First-principles data

| Crystal | Space group | Method | Remark | Formation energy [eV/atom] |
|---|---|---|---|---|
| SrPdIn4 | Cmcm, #63 | SOGGA11 | - | -0.50 |
| ZrTi3Te8 | R-3m, #166 | HSE06+D3(BJ) | doubtful: it includes the strain energy of another functional's geometry | -0.82 |
| Au6In3Sb2 | P21/c, #14 | PET-OMat-S (machine-learned potential) | - | -0.10 |
| Sc2PdCu | P4/mmm, #123 | HSE06 | doubtful: it includes the strain energy of another functional's geometry | -0.66 |
| Ag2Cu7 | I4/mmm | MACE-MPA-0 (machine-learned potential) | - | 0.05 |
| RbSrSb | P4/nmm, #129 | TM | - | -0.78 |
| TaMo3 | C2/m, #12 | PET-MAD-S 1.6 (machine-learned potential) | - | -0.12 |
| RbKCdO2 | I4mm, #107 | LDA | doubtful: it includes the strain energy of another functional's geometry | -1.34 |
| TiNi4 | I4/m, #87 | PBEsol | - | -0.32 |
| Au3Al3SeS5 | Cm, #8 | HSE06 | - | -0.81 |
| Hg2Zn3Se3STe | Pm | PET-OMAD-S (machine-learned potential) | - | -0.41 |
| Ti3Se2 | I4/mmm, #139 | HSE06+D3(BJ) | doubtful: it includes the strain energy of another functional's geometry | -1.06 |